Crystal; Case; Method; Remark; log10 of the site-normalised net rate (s⁻¹) at 150 °C, parallel reactions not considered; log10 of the site-normalised net rate (s⁻¹) at 250 °C, parallel reactions not considered; log10 of the site-normalised net rate (s⁻¹) at 350 °C, parallel reactions not considered
clean Ru(0001); "reaction HfCp(NMe2)3 → C11H22HfN3* + H* (by C-H scission; HfCp(NMe2)3 = (cyclopentadienyl)tris(dimethylamido)hafnium) at a full inhibitor layer of trimethylamine (bound by NMe3 → C3H8N* + ½ H2; 3.2 per nm²), less one molecule per cell,, lateral cell area 1.57 nm², under 10 Pa of gas"; transition-state theory on r2SCAN+rVV10; "not checked against measurements; assumes that the H is carried off; with estimated vibrations"; 1.3; -0.3; -1.3